{"compound": "a-InGaZnO₄ obtained at a quenching rate of 270 K ps⁻¹", "system": "Ga atom (neighbours O at 1.88, 1.88, 1.97 and 2.02 Å; H at 1.79 Å; nearest metal Zn at 2.94 Å; 1.53 Å from the defect) at an O vacancy holding one H (charge +1; as H on metal; the missing O was bonded to 2 In and 1 Ga; nearest metals Ga at 1.5 Å, In at 2.2 Å, In at 2.7 Å, Ga at 3.5 Å and Ga at 3.6 Å)", "method": "HSE06 ΔSCF on r2SCAN geometries", "remark": "not checked against measurements; a learned potential made the glass; without the cell's charged background, about 0.2 eV higher per unit of positive charge", "core-level Ga 2p binding-energy shift (relative to its element's mean in the defect-free film) [eV]": 0.33}
{"compound": "2H-molybdenum disulphide", "system": "C_S-Ti_Mo, 2H polytype, at the measured lattice, charge -1, Cs symmetry, local vibrational mode: the highest of 3", "method": "r2SCAN", "share of the mode's kinetic energy (on the defect's C)": 0.86, "share of the mode's kinetic energy (on a Ti 2.04 Å from the defect's C)": 0.07, "share of the mode's kinetic energy (on a Mo 2.00 Å from the defect's C)": 0.04, "angle of the motion from the c axis (for the defect's C) [degrees]": 79}
{"compound": "a-Ta₂O₅ (4.7 OH/nm²)", "system": "reaction O-H* + Hf(NMe2)4 → O-Hf(NMe2)3* + HNMe2 (Hf(NMe2)4 = tetrakis(dimethylamido)hafnium) at a full inhibitor layer of trimethoxy(propyl)silane (bound by Si(nPr)(OMe)3 + H* → SiC5H13O2* + CH4O; 1.6 per nm²), less one molecule per cell,, 1.27 nm² surface unit cell", "method": "ωB97M-V//r2SCAN+rVV10", "remark": "not checked against measurements; a higher saddle may lie on the way; an unconfirmed saddle; one patch of a glass that a learned potential made; the slab has a lower form", "transition-state energy (relative to the separated reactants) [eV]": -1.37}
{"compound": "pseudomorphic Cu on Ir(111)", "system": "1 monolayer", "method": "r2SCAN+rVV10", "work function [eV]": 4.94, "shortest distance from the first layer to substrate Ir [Å]": 2.60, "Bader charge per atom of the first layer [e]": 0.11, "magnitude of the top layer's Hirshfeld spin moment per atom [μB]": 0.00, "top layer's d-band centre relative to the Fermi level [eV]": -2.26}
{"compound": "As in place of one Ru atom 1.3 Å below the Al-terminated RuAl(100) surface", "method": "rev-vdW-DF2", "remark": "metastable, as the impurity lies over 1 eV lower away from the site", "height of As above the clean surface's top atoms [Å]": -1.58, "displacement of As from the lattice site [Å]": 0.32, "distance from As to the nearest Ru [Å]": 2.59, "distance from As to the nearest Al [Å]": 2.64, "Bader charge of As [e]": -1.00, "largest displacement of a host atom [Å]": 0.19}
{"compound": "aqueous SiH₂(SiH₃)–Cl + H2O reaction (Si–Cl cleavage, cluster model of Si following a halogen etch)", "system": "associative route in pure H₂O, 3 explicit waters in addition to the reactants", "method": "ωB97M-V/C-PCM//B3LYP-D4", "remark": "this method missed its lab check", "Gibbs energy of the reactant complex relative to the separated reactants (25 °C) [kJ/mol]": 18.9, "Gibbs energy of the intermediate relative to the separated reactants (adduct, 25 °C) [kJ/mol]": 15.7, "Gibbs energy of the second transition state relative to the separated reactants (Si-Cl breaks and 2 H transfers, 25 °C) [kJ/mol]": 22.9, "Gibbs energy of the product complex relative to the separated reactants (25 °C) [kJ/mol]": 5.8}
{"compound": "bare monoclinic HfO2(001)", "system": "ordered monolayer of the amine C12H27N (R-NH2 → RNH2*, R = dodecyl), 2.53 molecules per nm², 2 per cell", "method": "r2SCAN+rVV10 on rev-vdW-DF2 geometries", "remark": "this kind of calculation missed its lab check; such changes were mostly too negative; includes a rearrangement of the surface", "change in work function on coating (the step in the vacuum level, with no band bending) [eV]": -1.63}
{"compound": "gaseous Ir(hfac)(C2H4)2", "system": "name: bis(ethylene)(hexafluoroacetylacetonato)iridium", "method": "ωB97M-V//ωB97X-D3(BJ)", "change in the cation's energy on relaxing from the neutral's geometry [eV]": -0.19, "change in the anion's energy on relaxing from the neutral's geometry [eV]": -0.37}
{"compound": "amorphous In-Ga-Zn-O (In:Ga:Zn = 5:1:3)", "system": "O atom (bonded to 2 In and 1 Zn; 3.32 Å from the defect) at an O vacancy (charge +2; the missing O was bonded to 1 Ga and 2 Zn; nearest metals Zn at 2.4 Å, Ga at 2.5 Å, Zn at 2.7 Å, Zn at 3.0 Å and Zn at 3.4 Å)", "method": "HSE06 on r2SCAN geometries", "remark": "such values missed their lab check; a learned potential made the glass; includes a lasting rearrangement of the glass", "quadrupole coupling C_Q of ¹⁷O [MHz]": 5.76}
{"compound": "isolated neutral Cr–Mn diatomic system", "system": "energetically most favorable electronic state identified", "method": "scalar-relativistic r2SCAN", "highest occupied orbital energy (0.2 Å apart) [eV]": -5.08, "highest occupied orbital energy (0.25 Å apart) [eV]": -5.18, "highest occupied orbital energy (0.3 Å apart) [eV]": -5.79, "highest occupied orbital energy (0.35 Å apart) [eV]": -6.53, "highest occupied orbital energy (0.4 Å apart) [eV]": -5.61, "highest occupied orbital energy (0.45 Å apart) [eV]": -4.24}
{"compound": "GeH₂(SiH₃)-H + HO₂⁻ reaction (Ge-H oxidation in water, cluster model of SiGe)", "system": "one-step oxidation, [etchant] = 1 M, 3 extra explicit H2O", "method": "r2SCAN-D4/SMD//B3LYP-D4", "remark": "this method missed its lab check", "Gibbs energy of the reactant complex relative to the separated reactants (25 °C) [kJ/mol]": 30.7, "Gibbs energy of the transition state relative to the separated reactants (Ge-O forms, H-O forms, Ge-H breaks and O-O breaks, 25 °C) [kJ/mol]": 81.8, "Gibbs energy of the product complex relative to the separated reactants (25 °C) [kJ/mol]": -335.1}
{"compound": "gas-phase dissociative electron attachment e⁻ + AlHMe → AlMe + H⁻", "method": "r2SCAN-D4//ωB97X-D3(BJ)", "remark": "not checked against measurements", "thermochemical threshold energy at 0 K [eV]": 1.52}
{"compound": "intermetallic Re₂Al", "space_group": "#139", "system": "0.2 atomic percent excess rhenium", "method": "RPBE + dilute-defect thermodynamics", "remark": "the same calculation in r2SCAN missed its lab check on diffusion in compounds", "effective activation energy at 300 °C of diffusion by the Re antisite-vacancy pair, formation plus migration (along c) [eV]": 5.86}
{"compound": "isolated neutral Kr–Nb diatomic system", "system": "energy: CM frame, scattering: classical, potential: repulsive part, state: lowest found", "method": "scalar-relativistic CCSD(T)", "remark": "not checked against measurements", "momentum-transfer cross section (at 100 eV) [Å²]": 4.99, "momentum-transfer cross section (at 300 eV) [Å²]": 3.06, "momentum-transfer cross section (at 1000 eV) [Å²]": 1.60, "momentum-transfer cross section (at 3000 eV) [Å²]": 0.835}
{"compound": "ZB gallium(III) arsenide", "system": "Cu_Ga", "method": "r2SCAN with HSE06 band edges", "remark": "a further charge may be stable; this method missed its lab check", "highest stable charge [e]": 0.00, "lowest stable charge [e]": -2}
{"compound": "Hf₀.₇₅Zr₀.₂₅O₂ (polar orthorhombic Pca2₁) doped with Sc on 6.25% of the cation sublattice and charge-balanced by vacancies on 1.56% of O sites", "system": "fully relaxed, single Hf₂₃Zr₇Sc₂O₆₃ SQS", "method": "r2SCAN+rVV10", "density [g/cm³]": 9.101, "effective polar phonon frequency [cm-1]": 310}
{"compound": "alpha-aluminum oxide", "space_group": "#167", "system": "Hᵢ-Oᵢ, charge -1, C1 symmetry, local vibrational mode: the highest of 5, mainly a stretch of O-H", "method": "r2SCAN", "share of the mode's kinetic energy (on the defect's H)": 0.94, "share of the mode's kinetic energy (on an O 0.99 Å from the defect's H)": 0.05, "angle of the motion from the c axis (for the defect's H) [degrees]": 40}
{"compound": "amorphous WO₃ with 4.1 OH/nm² (model of the native oxide on W)", "system": "reaction MoCl5 → MoCl4* + Cl* at a full inhibitor layer of bis(dimethylamino)dimethylsilane (bound by SiMe2(NMe2)2 + 2 H* → SiC4H13N* + C2H7N; 2.0 per nm²), less one molecule per cell,, 1.46 nm² surface unit cell", "method": "optB88-vdW//r2SCAN+rVV10", "remark": "not checked against measurements; an unconfirmed saddle; one patch of a glass that a learned potential made", "transition-state energy (relative to the separated reactants) [eV]": -0.94, "activation barrier (from the adsorbed state) [eV]": 0.95, "shift of the transition-state energy by the inhibitor (inhibited less uninhibited surface, each at its best site) [eV]": -0.12}
{"compound": "SiCl₄* on m-ZrO₂(001) fluorinated with 7.5 bridging F per nm²", "system": "coverage 0.93 per nm², reacted: split into SiCl3 (on O and Zr) and Cl (on Zr), 1 Si-Cl bond opened", "method": "HSE06-D3//r2SCAN+rVV10", "remark": "not checked against measurements; other products may be lower", "reactive adsorption energy from the gas (negative if exothermic) [eV]": -1.70}
{"compound": "the gas-phase dissociation Hf(NMe2)(OMe) → Hf(OMe) + NMe2", "method": "r2SCAN-D4//ωB97X-D3(BJ)", "remark": "not checked against measurements", "bond dissociation energy at 0 K [eV]": 3.58}
{"compound": "SiF adsorbed on Ru/Si-terminated CsCl-type RuSi(110)", "system": "0.97 nm² surface supercell", "method": "RPBE//rev-vdW-DF2", "remark": "not checked against measurements; lies above a mixture of thinner and denser layers in rev-vdW-DF2", "mean formation energy per adsorbate (6.2 per nm², against HF(g), SiH4(g) and H2(g)) [eV]": -1.24}
{"compound": "bare C54-phase TiSi₂(001)", "system": "surface Ti atom (bonded to H and 7 Si, and to C and Al of the adsorbate; 0.1 Å above the adsorbate-free surface's top heavy atom) beside reacted AlMe2Cl (inserted into a surface bond), θ = 0.64 nm⁻²", "method": "r2SCAN+rVV10", "remark": "the thin slab distorts; the surface is metastable, as it has a lower form; other products may be lower", "bond length Ti-H [Å]": 2.12, "shortest bond length Ti-Si [Å]": 2.60, "longest bond length Ti-Si [Å]": 2.81, "bond length Ti-C (to the adsorbate) [Å]": 2.39, "bond length Ti-Al (to the adsorbate) [Å]": 2.91}
{"compound": "gas-phase reaction Zr(NMe2)4(AsH3) → Zr(NMe2)4 + AsH3", "method": "PBE0-D3(BJ)", "remark": "not checked against measurements; a ligand is only loosely held", "bond dissociation enthalpy at 298 K [kJ/mol]": 16.0, "reaction entropy at 298 K and 1 bar [J/(mol K)]": 125}
{"compound": "reaction of AlH(CH₃)₂ with SiH₂Cl₂ to form AlH(SiHCl₂)(CH₃) and CH₄ in the gas phase", "method": "ωB97X-D3(BJ)", "Al-Si distance (new bond in the first product) [Å]": 2.44, "Al-Si Mayer bond order (new bond in the first product)": 0.83, "Hirshfeld charge on the Al in the first product [e]": 0.47, "H-C distance (new bond in the second product) [Å]": 1.10, "H-C Mayer bond order (new bond in the second product)": 1.00}